Computed values

Within r2SCAN+SOC, GeS (space group P4/m) is found to have a valence spin splitting of 0.00 meV, a valence spin splitting coefficient α of 0.00 eV Å, a conduction spin splitting of 0.00 meV and a conduction spin splitting coefficient α of 0.00 eV Å.

Au2Na3KAs2 (space group Pm) was studied in r2SCAN+SOC, where its valence spin splitting equals 0.00 meV, its conduction spin splitting equals 19 meV and its conduction spin splitting coefficient α equals 0.84 eV Å.